{"formula": "Pt2NiAl3", "sg": "R3m, rhombohedral", "case": "+1% biaxial strain in the (11-20) plane", "xc": "SevenNet-l3i5 (machine-learned potential)", "strain energy [meV atom⁻¹]": 0.141, "average in-plane stress (tensile positive) [GPa]": 0.135}
{"formula": "MgSe", "sg": "R3m, rhombohedral", "case": "+2% uniaxial strain along [1-100]", "xc": "DFT-r2SCAN", "strain energy [meV atom⁻¹]": 1.611, "uniaxial normal stress (compression negative) [GPa]": 0.997}
{"formula": "In4Al2P3Sb3", "sg": "P3m1, trigonal", "case": "-0.8% uniaxial strain along [11-20]", "xc": "mBEEF", "strain energy [meV atom⁻¹]": 0.014, "uniaxial normal stress (compression negative) [GPa]": -0.549}
{"formula": "Be5Pt", "sg": "F-43m, cubic", "case": "-3.6% biaxial strain in the (001) plane", "xc": "DFT-r2SCAN", "strain energy [meV atom⁻¹]": 35.83, "average in-plane stress (tensile positive) [GPa]": -19.27}
{"formula": "Mg2CdZnO4", "sg": "P4mm, tetragonal", "case": "-4.5% biaxial strain in the (001) plane", "xc": "DFT-r2SCAN", "strain energy [meV atom⁻¹]": 18.48, "average in-plane stress (tensile positive) [GPa]": -4.520}
{"formula": "Mn2CoAl", "sg": "F-43m, cubic", "case": "-1.5% biaxial strain in the (110) plane", "xc": "DFT-r2SCAN", "strain energy [meV atom⁻¹]": 6.143, "average in-plane stress (tensile positive) [GPa]": -5.247}
{"formula": "Ti2Sn", "sg": "P63/mmc", "case": "-1.5% biaxial strain in the (0001) plane", "xc": "DFT-HSE06", "strain energy [meV atom⁻¹]": 8.792, "average in-plane stress (tensile positive) [GPa]": -5.352}
{"formula": "CsRbV2N4", "sg": "F-43m", "case": "-2% uniaxial strain along [110]", "xc": "DFT-r2SCAN", "strain energy [meV atom⁻¹]": 2.841, "uniaxial normal stress (compression negative) [GPa]": -2.548}
{"formula": "wurtzite InSb", "case": "+3.6% shear strain between [1-100] and [0001]", "xc": "DFT-PBEsol", "strain energy [meV atom⁻¹]": 2.238, "stress in shear [GPa]": 0.581}
{"formula": "KTaO3", "sg": "Pm-3m, cubic", "case": "+1.5% uniaxial strain along [110]", "xc": "DFT-PBEsol", "strain energy [meV atom⁻¹]": 2.395, "uniaxial normal stress (compression negative) [GPa]": 4.227}
{"formula": "Hg3In3As2PSe3", "sg": "Cm", "case": "+1.5% biaxial strain in the (010) plane", "xc": "r²SCAN+D3(BJ)-ATM", "strain energy [meV atom⁻¹]": 3.715, "average in-plane stress (tensile positive) [GPa]": 1.427}
{"formula": "Al6PAs2Sb3", "sg": "P3m1", "case": "+1.5% biaxial strain in the (0001) plane", "xc": "DFT-PBEsol", "strain energy [meV atom⁻¹]": 4.644, "average in-plane stress (tensile positive) [GPa]": 1.930}